Calculated properties

Crystal  Symmetry  System  Theory  Remark  Result
tavorite LiCoSO₄F  -  neutral lithium vacancy defect, 32 atoms per supercell  r²SCAN  -  net spin magnetic moment per cell 13 μ_B; maximum local spin moment 2.844 μ_B
chalcopyrite copper gallium sulfide  -  scandium substituting for copper, 1/10 substitution  r²SCAN  doubtful  net spin magnetic moment per cell 1.926 μ_B
wurtz-stannite Ag₂CdSiS₄  -  vanadium substituting for silver, 1/8 substitution  PBEsol  -  net spin magnetic moment per cell 3.926 μ_B; maximum local spin moment 2.566 μ_B
Ni3In  P63/mmc  Rh substituting for In, 1 in 6  BLYP  doubtful  net spin magnetic moment per cell 3.466 μ_B
sodium hydrogen selenide  Ama2, orthorhombic  phosphorus substituting for selenium, 1/16 substitution  r²SCAN  -  net spin magnetic moment per cell 1 μ_B
TiSn₃S₆Se₂  P3m1, trigonal  indium substituting for tin (site 3 of 3), 1/12 substitution  r2SCAN+D3(BJ)-ATM  doubtful: the moment doesn't fit the electron count, so bands are partly filled on this k-mesh  net spin magnetic moment per cell 0.778 μ_B; maximum local spin moment 0.183 μ_B
wurtzite-stannite Cu₂CdSiS₄  -  niobium substituting for silicon, 1/4 substitution  r²SCAN  -  net spin magnetic moment per cell 1 μ_B; maximum local spin moment 0.620 μ_B
Ba₂LaNbO₆  C2/m, monoclinic  europium substituting for lanthanum, 1/4 substitution  r²SCAN  -  net spin magnetic moment per cell 6 μ_B; maximum local spin moment 5.936 μ_B
In₄Al₂P₃As₃  P3m1, trigonal  neutral indium on the phosphorus site (site 1 of 3), 48 atoms per supercell  GAM  doubtful  net spin magnetic moment per cell 0.222 μ_B; maximum local spin moment 0.038 μ_B
Al₃As₂Sb  Pm, monoclinic  neutral arsenic vacancy defect (site 3 of 4), 48 atoms per supercell  mTASK  -  net spin magnetic moment per cell 0.992 μ_B; maximum local spin moment 0.156 μ_B
barium titanate  C222₁, orthorhombic  scandium substituting for titanium (site 2 of 2), 1/6 substitution  PBEsol  -  net spin magnetic moment per cell 0.933 μ_B; maximum local spin moment 0.159 μ_B
CsMgH₃  R3̄m, rhombohedral  sodium substituting for magnesium (site 1 of 2), 8.33% Na-doped  optB88-vdW  doubtful  net spin magnetic moment per cell 0.343 μ_B; maximum local spin moment 0.032 μ_B
K₃AuSe₂  R3̄c, rhombohedral  neutral selenium on the gold site, 24 atoms per supercell  PBEsol  -  net spin magnetic moment per cell 1 μ_B; maximum local spin moment 0.239 μ_B
CaMg₈Y₃  P3m1, trigonal  titanium substituting for yttrium (next to 3 Ca, 12 Mg and 1 Y), 1/9 substitution  PBEsol  doubtful  net spin magnetic moment per cell 2.606 μ_B
RuAl₂  I4/mmm, tetragonal  arsenic substituting for aluminum, 1/18 substitution  TM  -  net spin magnetic moment per cell 0.000 μ_B; maximum local spin moment 0.000 μ_B
MgZn₂S₂Se  Cm, monoclinic  arsenic substituting for sulfur (next to 1 Mg and 3 Zn), 1/12 substitution  PBEsol  -  net spin magnetic moment per cell 1 μ_B; maximum local spin moment 0.279 μ_B